Calculated properties

Q: What does HSE06 hybrid DFT give for magnesium diselenite (Pbcn)?
A: The calculated minimum direct energy gap is 4.40 eV.